Within DD-PBE0 on HSE06 geometries, a Ge-on-Al substitution adjacent to a Hf-on-Al substitution in wurtzite AlN [P63mc] (charge -1, spin 1/2, about Cs symmetry, nucleus: Ge with 3 N at 1.99 to 2.00 Å and 1 Hf at 2.59 Å, part of the defect, 2.59 Å from the atom with the most spin) is found to have a CQ(⁷³Ge) of 62.6 MHz and a spin-up minus spin-down electron count in the atom's Voronoi cell of 0.169 electrons.
An O atom (bonded to 3 Ga; 3.29 Å from the defect) at interstitial H (charge +1; as a hydroxyl; nearest metals Zn at 2.4 Å, Zn at 2.4 Å, Zn at 2.4 Å, Ga at 2.6 Å and Zn at 2.8 Å) in amorphous Ga-Zn oxide (Ga:Zn = 1:2) was studied in LAK on r2SCAN geometries (remark: such values missed their lab check; a learned potential made the glass; includes a lasting rearrangement of the glass), where its ¹⁷O quadrupole coupling C_Q (eQV_zz/h) equals 5.58 MHz.
Within r2SCAN meta-GGA, an In atom (bonded to 5 O at 2.00 to 2.29 Å) in indium zinc oxide (amorphous, 5 In per 1 Zn) (defect-free, melt-quenched sample 5) (remark: such values missed their lab check, which had only other elements; a learned potential made the glass) is found to have a quadrupole coupling constant C_Q of ¹¹⁵In of -312 MHz and a quadrupole asymmetry parameter η of 0.67.
A Fe-on-Mg substitution in Mg3CdTe4 [P-43m] (ordered compound, μi set to the pure elements) was studied in HSE06 hybrid DFT (remark: a hybrid suits this metal reservoir poorly; not checked against measurements), where its ΔHf (EF = E_VBM + Eg/2) equals 1.36 eV, its most stable charge state with the Fermi level at midgap equals 0.00 e, its energy of formation for net charge +1 with the electron chemical potential at the VBM equals 1.09 eV, its energy of formation for net charge 0 with the electron chemical potential at the VBM equals 1.36 eV and its energy of formation for net charge -1 with the electron chemical potential at the VBM equals 3.90 eV.